Formula & Space group & Case & Method & Remark & ΔE vs. the undeformed cell [meV per atom] & Uniaxial stress (tension positive) [GPa] \\
\hline
CdZrNi2In & Cmmm & +0.5% uniaxial strain along [001] & MACE-MPA-0 (machine-learned potential) & doubtful: it relaxed to a cell whose proportions differ from the given one's by over 8% & 0.068 & 0.201 \\
Nb3WO8 & C2/m & +1.5% uniaxial strain along [010], other dimensions held & GGA-PBEsol & - & 2.853 & 5.596 \\